monoclinic HfO2, B(Hf), charge 0, spin 1/2, about C1 symmetry, nucleus: O with 3 Hf at 2.05 to 2.10 Å, 2.83 Å from the atom with the most spin
functional: hybrid DFT (HSE06)
¹⁷O hyperfine coupling (A_xx + A_yy + A_zz)/3: -4.08 MHz
uniaxial hyperfine constant b of the oxygen-17 nucleus (A∥ = a + 2b): -2.34 MHz
nuclear quadrupole coupling constant of ¹⁷O: 0.91 MHz
EFG asymmetry parameter η: 0.81
net spin within the atom's Voronoi cell: 0.011 electrons
PAW-sphere s spin population of the atom: 0.001 electrons

α-quartz SiO2 (P3221), F on O's site next to interstitial F, charge -1, spin 1/2, about C1 symmetry, nucleus: O with 2 Si at 1.59 to 1.69 Å, 3.95 Å from the atom with the most spin
functional: DD-PBE0 on HSE06 geometries
remark: this charge is never the stable one
¹⁷O hyperfine coupling (A_xx + A_yy + A_zz)/3: -4.63 MHz
uniaxial hyperfine constant b of the oxygen-17 nucleus (A∥ = a + 2b): -1.08 MHz
nuclear quadrupole coupling constant of ¹⁷O: -5.63 MHz
net spin within the atom's Voronoi cell: 0.008 electrons